Computed values

r²SCAN run on Ba2ZnSbO6 in Fm-3m (remark: doubtful) finished: resistivity ρ at 300 K = 90.6 μΩ-cm
r²SCAN run on orthorhombic ZrBiCuS4 in Imma, No. 74 finished: directional harmonic mean hole mass ⟨1/mh*⟩⁻¹ = 0.431 m0